We ran HSE06 on tetragonal AgHgPS4 (No. 82) and found that its energy of formation is -0.27 eV/atom.
We ran PBEsol on monoclinic P3Se2S2 (No. 12) and found that its energy of formation is 0.10 eV/atom.
When monoclinic ZrWSe4 (No. 10) is calculated with revTPSS (remark: doubtful: it includes the strain energy of another functional's geometry), the energy of formation is -0.78 eV/atom.
We ran PET-MAD-S 1.6 (machine-learned potential) on Pd4Cu3Pb (I4/mmm) and found that its energy of formation is -0.17 eV/atom.
When Pt2S3Te (P-1) is calculated with HSE06+D3(BJ) (remark: doubtful: it includes the strain energy of another functional's geometry), the energy of formation is -0.45 eV/atom.
We ran MACE-MPA-0 (machine-learned potential) on AuNi2InSn4 (P-3m1) and found that its energy of formation is -0.17 eV/atom.
When tetragonal AgCuZnGeTe4 (No. 82) is calculated with SevenNet-0 (machine-learned potential), the energy of formation is -0.22 eV/atom.
We ran PBEsol on tetragonal ScNbCu4Ga2 (No. 123) and found that its energy of formation is -0.08 eV/atom.
We ran LDA on monoclinic Ag3TiF7 (No. 8) (remark: doubtful: it includes the strain energy of another functional's geometry) and found that its energy of formation is -2.14 eV/atom.
When cubic ordered Hf0.5Ti0.5Ir3 (No. 225) is calculated with MS1 (remark: doubtful: it includes the strain energy of another functional's geometry), the energy of formation is -0.77 eV/atom.
We ran HSE06 on rhombohedral RbLi2YCl6 (No. 148) (remark: doubtful: it includes the strain energy of another functional's geometry) and found that its energy of formation is -2.21 eV/atom.
When tetragonal NiPdSi2 (No. 99) is calculated with PBEsol, the energy of formation is -0.53 eV/atom.